r2SCAN+rVV10 with HSE06 band edges predicts that AgYTe2(101) on top of CaZn2As2(0001) has a valence band discontinuity ΔE_v (positive if higher in the film) of -0.459 eV and a conduction band discontinuity ΔE_c (positive if higher in the film) of -0.236 eV.

r2SCAN+rVV10 with HSE06 band edges gives rhombohedral Ga2O3(01-12) on top of Cu3NbS4(110) a valence band discontinuity ΔE_v (positive if higher in the film) of -2.37 eV and a conduction band discontinuity ΔE_c (positive if higher in the film) of -0.313 eV.

r2SCAN+rVV10 with HSE06 band edges gives MgO(100) on top of K2PtS2(011) a valence band discontinuity ΔE_v (positive if higher in the film) of -1.95 eV and a conduction band discontinuity ΔE_c (positive if higher in the film) of 2.34 eV.

r2SCAN+rVV10 with HSE06 band edges predicts that Fm-3m KCl(110) on F-43m CdSe(110), fit 3 has a valence band discontinuity ΔE_v (positive if higher in the film) of -2.66 eV and a conduction band discontinuity ΔE_c (positive if higher in the film) of 2.54 eV.

r2SCAN+rVV10 with HSE06 band edges gives NaF(100) on top of BaO(100) a valence band discontinuity ΔE_v (positive if higher in the film) of -4.26 eV and a conduction band discontinuity ΔE_c (positive if higher in the film) of 1.35 eV.

r2SCAN+rVV10 with HSE06 band edges predicts that ZnSe(111)B on top of Sb2TeSe2(0001), lattice match 2 has a valence band discontinuity ΔE_v (positive if higher in the film) of -0.271 eV and a conduction band discontinuity ΔE_c (positive if higher in the film) of 1.57 eV.

r2SCAN+rVV10 with HSE06 band edges predicts that P42/mnm MgF2(101) on R-3 ZnPtF6(11-20), fit 2 has a valence band discontinuity ΔE_v (positive if higher in the film) of -1.00 eV and a conduction band discontinuity ΔE_c (positive if higher in the film) of 4.36 eV.

r2SCAN+rVV10 with HSE06 band edges predicts that RbCaF3(100) on top of Si2CN4(100) has a valence band discontinuity ΔE_v (positive if higher in the film) of -2.38 eV and a conduction band discontinuity ΔE_c (positive if higher in the film) of 0.564 eV.

r2SCAN+rVV10 with HSE06 band edges gives Pnma YScO3(100) on F-43m GaP(110) a valence band discontinuity ΔE_v (positive if higher in the film) of -2.76 eV and a conduction band discontinuity ΔE_c (positive if higher in the film) of 1.33 eV.

r2SCAN+rVV10 with HSE06 band edges gives Pca21 ZrO2(100) on P43212 ZnP2(001) a valence band discontinuity ΔE_v (positive if higher in the film) of -3.10 eV and a conduction band discontinuity ΔE_c (positive if higher in the film) of 0.280 eV.

r2SCAN+rVV10 with HSE06 band edges predicts that Fd-3m ZnGa2O4(110) on F-43m AlAs(110) has a valence band discontinuity ΔE_v (positive if higher in the film) of -3.00 eV and a conduction band discontinuity ΔE_c (positive if higher in the film) of -0.558 eV.

r2SCAN+rVV10 with HSE06 band edges predicts that CuCl(110) on top of CuGaS2(110) has a valence band discontinuity ΔE_v (positive if higher in the film) of 0.0112 eV and a conduction band discontinuity ΔE_c (positive if higher in the film) of 0.191 eV.